Crystal & Case & Functional & Remark & Result \\
\hline
adsorbed H atoms on γ-TiAl(110) with Al termination & lateral cell area: 1.37 nm² & r²SCAN+rVV10//rev-vdW-DF2 & not checked against measurements; the slab's lower magnetic state isn't used & E$_{f}$ per adsorbate at 13.1 nm⁻² (average, referenced to H$_{2}$(g)) -0.37 eV; E$_{f}$ per adsorbate at 17.5 nm⁻² (average, referenced to H$_{2}$(g)) -0.31 eV; E$_{f}$ per adsorbate at 21.9 nm⁻² (average, referenced to H$_{2}$(g)) -0.25 eV; E$_{f}$ per adsorbate at 23.4 nm⁻² (average, referenced to H$_{2}$(g)) -0.24 eV \\
low-density a-InGaZnO$_{4}$ model with ρ = 4.75 g·cm⁻³ & O atom (bonded to 2 In, 1 Ga and 1 Zn; 3.48 Å from the defect) at interstitial H (charge -1; as H on metal; nearest metals In at 1.9 Å, In at 1.9 Å, Ga at 3.2 Å, Ga at 3.2 Å and Zn at 3.3 Å) & HSE06 on r²SCAN geometries & such values missed their lab check; a learned potential made the glass; usually not the lowest form at this charge; includes a lasting rearrangement of the glass & nuclear quadrupole coupling constant C_Q of ¹⁷O -2.34 MHz \\
a-HfO$_{2}$ with an OH site density of 6.7 sites/nm² & reaction Ru(tmm)(CO)3 → Ru(tmm)(CO)2* + CO (Ru(tmm)(CO)3 = tricarbonyl(trimethylenemethane)ruthenium) at a full inhibitor layer of 3-hexyne (bound by hexyne + H* → C6H11*; 2.5 per nm²), less one molecule per cell,, slab cell with a surface area of 1.19 nm² & rev-vdW-DF2//r²SCAN+rVV10 & not checked against measurements; one patch of a glass that a learned potential made & transition-state level, with the zero of energy at the separated reactants 1.44 eV; energy barrier with respect to the adsorbed state 2.12 eV; transition-state energy difference between the inhibited and uninhibited surfaces (inhibited − uninhibited, each at its best site) 0.55 eV; ΔE$_{r}$ for forming the adsorbed products from the non-interacting reactants 1.30 eV; overall reaction energy, separated reactants to separated products 1.30 eV \\
decomposition of surface-bound CH$_{4}$ to surface-bound CH$_{3}$ and H on Ru(0001) with 5.9 coadsorbed I atoms per nm² & lateral cell area: 1.02 nm² & RPBE//rev-vdW-DF2 & - & E$_{TS}$ − E(separately adsorbed products) 0.47 eV; E$_{TS}$ relative to the gas-phase reactant 1.36 eV; ΔE$_{a}$,app (covered − clean), with gas-phase reference states 0.28 eV \\
Bi-substituted polar orthorhombic Hf$_{0.5}$Zr$_{0.5}$O$_{2}$ with Bi on 12.5% of cation sites and 3.12% of the O sites vacant to compensate it & 0 GPa, one Hf$_{14}$Zr$_{14}$Bi$_{4}$O$_{62}$ quasirandom supercell, spatially uniform +P to −P switching, cross-plane oxygen motion through Pbcm & r²SCAN+rVV10 & not checked against measurements & ferroelectric switching energy barrier 160.3 meV per formula unit; energy of the switched state referenced to the as-built state, dopants staying on the same sites 32.3 meV per formula unit; half of the polarisation reversal 2P_s along the c-axis 70.6 μC cm⁻² \\
RhF* dissociation to Rh* and F* on Rh(111) at a preadsorbed B coverage of 23.8 nm⁻² & lateral cell area: 1.01 nm² & harmonic transition-state theory on rev-vdW-DF2 & this method missed its lab check on clean surfaces' barriers; the surface itself rearranges; the layer rearranges into a lower form than its reference; an adsorbed state may be short-lived; the layer has a lower arrangement that the search missed; the saddle has no imaginary mode on a rigid slab; counts from the reactant's rearranged layer & log10(k$_{rev}$/s⁻¹) at 300 °C, per site at unit coverages -1.4 \\
hydroxylated α-Al$_{2}$O$_{3}$(0001) with 15.3 bridging OH/nm² & reaction O-SiMe3* + H2O → O-H* + SiMe3(OH) (inhibitor's displacement; following O-H* + SiMe3(NMe2) → O-SiMe3* + HNMe2; the grafted Si is bonded to one O of the surface), lateral cell area of 1.37 nm² & HSE06-D3(BJ)//r²SCAN+rVV10 & not checked against measurements; other bonds change too & reaction energy ΔE, separated reactants → separated products 0.27 eV; reaction energy to the adsorbed product state, referenced to the separated reactants, before desorption -0.68 eV; energy cost of desorbing the gaseous product from the surface 0.95 eV \\
2×1-reconstructed Si(100) with NH$_{2}$ and H sharing each dimer and no alternation of the NH$_{2}$ side along the row & reaction N-H* + InMe3 → N-InMe2* + CH4 (first ligand exchange), lateral cell area of 1.18 nm² & r²SCAN+rVV10 & - & length of the newly formed In-N bond in the product 2.14 Å \\